Simulation summary

| formula | symmetry | system | method | remark | result |
|---|---|---|---|---|---|
| gas-phase ion-pair formation e⁻ + Ta(O)Me → TaMe⁺ + O⁻ + e⁻ | - | - | PBE0-D3(BJ)//ωB97X-D3(BJ) | not checked against measurements | 0 K thermochemical threshold energy 13.30 eV |
| non-crystalline In–Ga–Zn oxide with [In]:[Ga]:[Zn] = 1:3:6 | - | O atom (bonded to 1 In and 3 Zn; 3.29 Å from the defect) at an O vacancy holding two H (charge +2; as one H on metal and a hydroxyl; the missing O was bonded to 1 In, 1 Ga and 1 Zn; nearest metals Ga at 2.1 Å, Zn at 2.5 Å, In at 2.7 Å, Zn at 3.3 Å and Ga at 3.5 Å) | r²SCAN | not checked against measurements; a learned potential made the glass; without the cell's charged background, about 0.2 eV higher per unit of positive charge; with the core hole its sign may differ | ΔEB(O 1s, initial state) with respect to the pristine-film O average 0.35 eV; initial-state contribution to the O 1s binding energy shift, referenced to the same atom with no defect present 0.40 eV |
| diamond cubic Si | - | magnesium interstitial (Mgᵢ), q = +2, defect density 1×10²⁰ cm⁻³, RTA at 300 K, without phonon-carrier scattering | PBEsol (partly with r2SCAN force constants) + T-matrix and Boltzmann transport | the same calculation in r2SCAN missed its lab check on dopants that give free carriers | phonon frequency at 50% cumulative lattice thermal conductivity 1.8 THz; phonon mean free path Λ corresponding to a normalized cumulative thermal conductivity of 50% 1200 nm |
| amorphous InGaZnO₄ quenched at 3 K/ps | - | H atom (neighbours Zn at 2.21 Å (which has 4 O); nearest O at 2.52 and 2.57 Å; H at 0.767 Å) at an O vacancy holding two H (charge +1; as H2; the missing O was bonded to 1 In, 1 Ga and 1 Zn; nearest metals In at 2.1 Å, Zn at 2.4 Å, Zn at 2.9 Å, Ga at 3.0 Å and Ga at 3.2 Å) | HSE06 on r2SCAN geometries | not checked against measurements; a learned potential made the glass; it may ionize in a larger cell; this form is never the stable one in HSE06 | isotropic part of the ¹H hyperfine tensor 114 MHz; weakest principal hyperfine coupling to the hydrogen-1 nucleus 112 MHz; ¹H A-tensor principal value (middle by absolute value) 112 MHz; ¹H hyperfine coupling tensor principal component (largest in magnitude) 117 MHz |
| the gas-phase dissociative ionization e⁻ + Mo(EtCp)(CO)2(NO) → Mo(EtCp)(CO)2⁺ (rearranged) + NO + 2 e⁻ | - | - | B2GP-PLYP-D3(BJ)//ωB97X-D3(BJ) | not checked against measurements; a ground state's spin is unsure | 0 K thermochemical threshold energy 10.67 eV |
| non-polar orthorhombic (Pbcn) HfO2 with Zr on 75% of the cation sites, with the dopants filling adjacent cation planes in turn, normal to the polar phase's a axis | - | Zr₂₄Hf₈O₆₄ supercell, cell shape and volume relaxed to zero stress | PBEsol | not checked against measurements | relative energy (polar Pca2_1 phase = 0) 96.8 meV per formula unit |
| gas-phase reaction Al(CH2CHCH2)I2 → Al(CH2CHCH)I + HI | - | - | PBE0-D3(BJ) | the same calculation in ωB97M-V missed its lab check on main-group barriers; the saddle lies below the separated products | enthalpy of activation at 298 K for a single step 213.2 kJ/mol; ΔS‡ at 298 K and 1 bar for one step -4 J/(mol K) |
| a single Cu adatom on Mo(110) with W in a quarter of its top layer | - | - | transition-state theory on RPBE with r2SCAN+rVV10's prefactor | not checked against measurements; the added element's arrangement is assumed | hopping rate per path in the easiest direction at 25 °C 2.9e+07 s⁻¹; hopping rate per path in the easiest direction at 100 °C 2.5e+08 s⁻¹; hopping rate per path in the easiest direction at 250 °C 2.8e+09 s⁻¹; hopping rate per path in the easiest direction at 400 °C 1.1e+10 s⁻¹ |
| Pca2₁ HfO₂ with 6.25% Ce on the cation sites | - | biaxially strained (-3%) (111) film, single Hf₃₀Ce₂O₆₄ SQS, coherent polarization reversal through the tetragonal structure | r2SCAN+rVV10 | not checked against measurements | transition-state energy for polarization switching, relative to the initial polar state 48.0 meV per formula unit; ΔE(reversed − initial), same dopant site occupancy 11.7 meV per formula unit; spontaneous polarisation along c, taken as half the switched charge 57.3 μC/cm²; out-of-plane spontaneous polarization 34.6 μC/cm² |
| amorphous SiO₂ film surface with an areal OH density of 4.1/nm² | - | HfCl4 adsorbed on a full inhibitor layer of 2,2,6,6-tetramethyl-3,5-heptanedione (enol) (bound by Hthd + OH* → C11H19O2* + H2O; 1.4 per nm²), surface cell area 1.45 nm² | r2SCAN+rVV10 | not checked against measurements; one patch of a glass that a learned potential made; the reference layer relaxed to a lower form; the slab has a lower form | adsorption energy for molecular (undissociated) adsorption, negative if favourable -1.02 eV |
| TiSi2 | Fddd | Si on Ti's site, with a the shortest axis and c the longest | r²SCAN | - | relaxation volume V_rel calculated with a supercell of 192 lattice sites 1.4 Å^3; separation between the defect atom and its nearest Si neighbour 2.47 Å; off-center displacement of the Si defect atom 0.58 Å; Bader charge of the Si defect atom -0.07 e |
| anatase TiO₂ | #141 | zinc substituting for titanium (Zn_Ti) | r²SCAN | the spin is unsure; this charge state isn't settled | μ_Zn in the PAW sphere at defect charge state q = +1 0.00 μ_B |
| TiSi | #62 | suspended 0.55 nm diameter [001]-oriented nanowire, wire stoichiometry Ti₄Si₄, 8 atoms in the 1D unit cell, temperature 300 K, axial current flow | RPBE on rescaled r2SCAN geometries | not checked against measurements; very sensitive to the Fermi level | ballistic conductance Gb 1.61 G₀; ballistic conductance per unit cross-sectional area 0.515 ×10¹⁵ S/m²; ballistic conductance per area normalized to the bulk value 2.19; CRTA conductivity divided by the bulk value at identical τ 1.51; majority-spin ballistic conductance fraction G_maj/(G_maj + G_min) 100 % |
| P_In point defect close to the HfO₂/InP(001) interface, In-terminated on the InP side | - | 3.6 Å into the InP from interface 1, the upper cation-terminated (001) face of InP against HfO2, at a site bonded to 4 P | HSE06 | one site in one model; a metastable level; includes a wider rearrangement of the stack; its depth differs with its charge; this method missed its lab check | +1/0 trap level above the valence band edge of amorphous HfO₂ 2.84 eV; Ec − E(+1/0), amorphous HfO₂ 2.72 eV |
| gaseous SiMe2(NH2) | - | name: amidodimethylsilicon | ωB97M-V//ωB97X-D3(BJ) | - | root-mean-square orbital radius r_rms of the electron removed by vertical ionization 1.8 Å |
| gas-phase dissociative electron attachment e⁻ + HfMeF3 → HfMeF2 + F⁻ | - | - | PBE0-D3(BJ)//ωB97X-D3(BJ) | not checked against measurements | 0 K thermochemical threshold energy 3.73 eV |
| initially bare Si0.5Ge0.5(100), with buckled dimers (p(2×2)), after adsorbing 1.6 HF per nm² | - | reaction HF(g) → HF(surface, split or whole), 1.23 nm² supercell | RPBE//r2SCAN+rVV10 | r2SCAN+rVV10 missed its lab check on metals; one random arrangement of the alloy | cumulative average reaction energy up to this coverage, starting from zero -2.08 eV; ΔEr averaged over the coverage interval starting at 0.8 nm⁻² and ending at this coverage -2.20 eV |
| gaseous Ta(vinyl)F4 | - | name: tetrafluoro(vinyl)tantalum | ωB97X-D3(BJ) | - | zero-point vibrational energy 1.394 eV |
| monoclinic Ga₂O₃ | - | lithium–nitrogen complex (Li_Ga–N_O), charge-state-specific ground-state geometry | DD-r2SCAN | its two charges lie on unlike sites or axes; not checked against measurements | charge-state transition level (2+/+) referenced to the VBM 2.48 eV; rate of change with pressure of ET − EV for the (+2/+1) level 9 meV/GPa; shift per unit pressure of the (+2/+1) trap depth measured from the conduction band edge, EC − ET 35 meV/GPa |
| gaseous IrOBr3 | - | name: tribromooxoiridium | ωB97M-V//ωB97X-D3(BJ) | not checked against measurements | vertical ionization potential 9.79 eV; adiabatic IE 9.67 eV; vertical electron affinity 3.07 eV; adiabatic electron affinity EA_ad 3.69 eV; E(neutral) − E(anion) at the anion's equilibrium geometry 4.47 eV |
| Cu(C₂H₄)_ads on copper (111) | - | - | rev-vdW-DF2 | - | shortest adsorbate-surface Cu-Cu bond length 2.41 Å; d_Cu–C of the adsorbed species 2.08 Å; d_C–H of the adsorbed species 1.09 Å; carbon–carbon bond length in the adsorbate 1.38 Å |
| amorphous Al₂O₃ film surface with an areal OH density of 7.2/nm² | - | CF3COOH adsorbed, surface cell area 1.11 nm² | r2SCAN+rVV10 | not checked against measurements; one patch of a glass that a learned potential made; the slab has a lower form | adsorption energy for molecular (undissociated) adsorption, negative if favourable -1.40 eV |
| elementary step SiFI₃* + * → SiFI₂* + I* on tetragonal WSi₂(112) with Si termination | - | - | r2SCAN+rVV10//rev-vdW-DF2 | not checked against measurements; the surface itself rearranges | reaction energy E_rxn, non-interacting separate adsorbates -1.87 eV |
| polar orthorhombic (Pca21) Hf0.5Zr0.5O2 with Sn on 6.25% of the cation sites | - | (001) film at 0% biaxial strain, one quasi-random Hf15Zr15Sn2O64 cell, single domain, axis 1 the long one and 3 along the polarization as counted from fluorite | r2SCAN+rVV10 | - | clamped-ion contribution to the piezoelectric constant e33 0.62 C m⁻²; internal-strain part of the piezoelectric stress constant e33 -2.42 C m⁻²; frozen-ion elastic constant C33 438 GPa |
| C_3≡Si• defect near the interface of SiO₂ on the polar faces of 4H-SiC | - | 0.8 Å into the 4H-SiC from interface 1, the Si face, (0001), of 4H-SiC against SiO2, total charge 0, reaction: Si-H + HCl → Si-Cl + H2 | HSE06 | one path at one site in one model; not checked against measurements | EIS − [E(neutral passivated site) + E(HCl, gas)] 0.66 eV; transition state (TS) energy with the non-interacting neutral passivated defect and HCl gas molecule as the reference 2.21 eV; product-state energy referenced to the isolated neutral passivated defect and gaseous HCl 0.93 eV; reaction energy from isolated reactants to isolated products 0.78 eV |
| bare Ru(0001) versus methylated amorphous SiO2 (a model of SiOCH), with 2.8 Si-CH3 and 1.4 OH per nm² | - | initial uptake of tricarbonyl(trimethylenemethane)ruthenium after the inhibitor N,N-dimethylaniline (100 Pa; a layer with a one-molecule gap in each cell wherever it stays), precursor at 10 Pa | transition-state theory on optB88-vdW//r2SCAN+rVV10 (no better than guessing on published processes) | r2SCAN+rVV10 missed its lab check on sticking probabilities; first steps on ideal surfaces, not a film's selectivity; one patch of a glass that a learned potential made; the slab may have a lower form; this approach missed its lab check on selectivity; uptake on Ru(0001) may be too high; uptake on SiOCH may be too low | log10 of the uptake rate ratio of Ru(0001) to SiOCH at 150 °C 8.2 |
| aqueous complexation reaction [Mn(H₂O)₆]2+ + C₂H₃N₃ = [Mn(C₂H₃N₃)(H₂O)₅]2+ + H₂O | - | ligand, in any protonation state: 1,2,4-triazole | ωB97M-V/SMD//B3LYP-D4 with no outer waters | this method missed its lab check; the method's mean absolute error on like measurements is 8.1 log units | log10 of the stability constant at 25 °C -0.2; standard molar Gibbs energy of reaction at 25 °C 1.2 kJ/mol |
| perovskite SrHfO3 with 2 Ta for Hf and 1 Sr vacancy in 8 formula units | - | lowest arrangement found, stress-free, space group P1, pseudocubic axes a ≤ b ≤ c, single domain at 0 K and fixed strain | r2SCAN+rVV10 with PBEsol's Born charges and ε∞ | not checked against measurements; the cell is polar, so this may be a frozen ferroelectric's response | b-axis relative permittivity between −1 and +1 MV/cm 35.2; polarization change ΔP along b under a field of 1 MV/cm applied in the stiffer sense 3.01 μC/cm²; b-axis energy storage density (ESD) at 1 MV/cm in the stiffer sense 1.50 J/cm³; b-axis polarization induced by a 1 MV/cm field of the softer polarity 3.04 μC/cm²; stored energy density at 1 MV/cm along the b axis for the softer field polarity 1.52 J/cm³ |
| In-doped layered hexagonal AlN (8.33% of cation sites, layers held flat) | - | pinned to the wurtzite polymorph's (0001) surface mesh, biaxial in-plane strain of +3%, cation disorder from a single Al₄₄In₄N₄₈ SQS | r²SCAN | not checked against measurements | unit-cell edge length a 3.236 Å; c lattice parameter 4.370 Å |
| amorphous Si₃N₄ film surface with NH₂ and NH site densities of 4.3 and 4.3 nm⁻², respectively | - | tricarbonyl(trimethylenemethane)ruthenium adsorbed on a full inhibitor layer of trichloro(propyl)silane (bound by Si(nPr)Cl3 + H* → SiC3H7Cl2* + HCl; 2.6 per nm²), less one molecule per cell,, surface cell area 1.16 nm² | HSE06-D3(BJ)//r2SCAN+rVV10 | not checked against measurements; one patch of a glass that a learned potential made; the slab has a lower form | adsorption energy for molecular (undissociated) adsorption, negative if favourable -0.54 eV |
| amorphous HfO₂ film surface with an areal OH density of 6.7/nm² | - | reaction OH* + MeSH → SMe* + H2O (MeSH = methanethiol), surface cell area 1.19 nm² | ωB97M-V//r2SCAN+rVV10 | not checked against measurements; one patch of a glass that a learned potential made; the product isn't quite the equation's | energy of the adsorbed products relative to the separated reactants -0.37 eV; overall energy change of reaction from isolated reactants to isolated products 0.12 eV |
| gaseous Ta(NtBu)(NEtMe)3 | - | name: (tert-butylimido)tris(ethylmethylamido)tantalum (TBTEMT) | ωB97X-D3(BJ) | - | distance from the Ta centre to the nearest ligand N atom 1.777 Å; maximum Ta–N distance (central atom to ligand) 2.025 Å; minimum bond angle θ(N–Ta–N) 107 degrees; ∠(N–Ta–N)_max 114 degrees |